DFT results

Ag2CdGeSe4 (space group Aem2) by r²SCAN (remark: doubtful: it includes the strain energy of another functional's geometry) → energy relative to the I-4 order 6.439 meV/atom
In₂HgTe₄ (space group Ama2) by revTPSS (remark: doubtful: it includes the strain energy of another functional's geometry) → energy relative to the I-4 order 12.38 meV/atom
ordered In₀.₅Ga₀.₂₅Al₀.₂₅N (space group Ama2) by GGA-PBE → energy relative to the I-4 order 27.51 meV/atom
SrCaZrTiO6 (space group P4/n) by GGA-PBE → energy relative to the I-4 order 2.336 meV/atom